amorphous InGaZnO₄ with 6.9 OH groups/nm², N atom (in C10H31N5Ta; bonded to 2 C and Ta; one of 3 alike) of reacted Ta(NMe2)5 (turned into C10H31N5Ta (with H from the slab, on Ga and O)), at a coverage of 0.86/nm² by r2SCAN+rVV10 (remark: one small patch, and a learned potential made the glass; the surface is metastable, as it has a lower form; other products may be lower) => minimum N–C bond length 1.45 Å, largest bond length d(N–C) 1.46 Å, d_N-Ta 2.01 Å, vertical offset Δz from the highest non-H atom of the pre-adsorption surface 2.3 Å
α-cristobalite SiO2(101) with 4.9 single silanols per nm², N atom (in C10H23MoN3; bonded to 2 C and Mo) of the adsorbed product of the step O-Mo(NtBu)2(NMe2)* + O → O-Mo(NtBu)2(NMeCH2)* + OH (earlier: Mo(NtBu)2(NMe2)2 binds at O-H and loses NMe2 as HNMe2), coverage 0.61 per nm² by r2SCAN+rVV10 (remark: the product may have lower forms) => minimum N–C bond length 1.29 Å, largest bond length d(N–C) 1.47 Å, d_N-Mo 2.11 Å, vertical offset Δz from the highest non-H atom of the pre-adsorption surface 1.8 Å